Crystal; Symmetry; Case; Method; Isomeric shift of Sn referred to CaSnO3 or SnO2 [mm/s]; Quadrupole splitting (QS) at the Sn site [mm/s]; Electric field gradient Vzz at Sn [×10²¹ V/m²]; Asymmetry parameter of the electric field gradient at Sn
dipotassium hexafluorostannate; P42/mnm, tetragonal; Sn-119 Mossbauer data; r2SCAN meta-GGA; -0.28; -0.22; 2.57; 0.56